Calculated properties

Q: What does r2SCAN+rVV10 give for EtSH adsorbed on 4H-SiC(0001), with one H on each top Si atom (not dissociated, surface concentration 1.02E14 cm-2)?
A: The nearest nonbonded approach of adsorbate H to surface H is 2.38 Å.

Task: estimate the r2SCAN+rVV10 result for SiHMe3 adsorbed on Si(100)-(2×1), with one NH2 and one H on each dimer, and every NH2 on the same side of the row (not dissociated, surface concentration 0.85E14 cm-2).
Answer: nearest nonbonded approach of adsorbate H to surface H 2.21 Å

Q: What does r2SCAN+rVV10 give for H2S adsorbed on TiN(111) with a full monolayer of NH at the next N lattice sites (not dissociated, surface concentration 1.08E14 cm-2) (remark: an idealized termination)?
A: The nearest nonbonded approach of adsorbate H to surface H is 2.05 Å and the largest change in S–H bond distance upon adsorption is 0.010 Å.

Q: What does r2SCAN+rVV10 give for Mo(NtBu)2(NMe2)2 adsorbed on hydroxylated α-Al2O3(0001), with 15.3 bridging OH per nm² (not dissociated, surface concentration 0.73E14 cm-2)?
A: The nearest nonbonded approach of adsorbate H to surface H is 2.07 Å and the largest change in C–H bond distance upon adsorption is 0.012 Å.

Q: What does r2SCAN+rVV10 give for CH4 adsorbate on OH/NH-terminated β-Si3N4(0001) (6.0 OH nm⁻², 6.0 NH nm⁻²) (not dissociated, surface concentration 0.67E14 cm-2) (remark: the surface is metastable, as it has a lower form)?
A: The nearest nonbonded approach of adsorbate H to surface H is 2.29 Å and the largest change in C–H bond distance upon adsorption is 0.002 Å.

Q: What does r2SCAN+rVV10 give for Mo(NMe2)4 adsorbed on amorphous SiO2 with 4.1 Si-CH3 per nm² (not dissociated, surface concentration 0.69E14 cm-2) (remark: one small patch, and a learned potential made the glass)?
A: The nearest nonbonded approach of adsorbate H to surface H is 2.20 Å.